DFT results

When Cd3AuRh4 (#123) (fixed Rh4AuIn3 cell) is calculated with DFT-r2SCAN, the N(E) within ~0.2 eV of E_F is 1.226 states/eV per atom.

We ran rev-vdW-DF2 on Ge2Ga2S5 (#164) (-3.6% equibiaxial strain in (0001), other strain components zero) and found that its N(E) within ~0.2 eV of E_F is 0.144 states/eV per atom, its strain energy per atom is 26.66 meV atom⁻¹ and its average in-plane stress (σ_xx + σ_yy)/2 (tensile > 0) is -6.555 GPa.

We ran WC on Ba4Zn3Al (Pmm2) and found that its N(E) within ~0.2 eV of E_F is 0.698 states/eV per atom.

We ran DFT-PBEsol on Ni3VTi2 (#166) (fixed Zr2VNi3 cell) and found that its N(E) within ~0.2 eV of E_F is 1.486 states/eV per atom.

We ran DFT-PBEsol on RhRuTi4 (#123) (fixed Zr4RuRh cell) and found that its N(E) within ~0.2 eV of E_F is 1.196 states/eV per atom.

We ran DFT-HSE06 on AgCoVNb5 (#25) and found that its N(E) within ~0.2 eV of E_F is 0.712 states/eV per atom.

When Nb3Ru (P4/mmm) is calculated with r2SCAN+rVV10, the N(E) within ~0.2 eV of E_F is 0.511 states/eV per atom and the mean carrier speed at the Fermi energy is 5.822 10⁵ m/s.

When ordered Cd0.75Hg0.25Te (#221) is calculated with DFT-HSE06, the N(E) within ~0.2 eV of E_F is 0.276 states/eV per atom.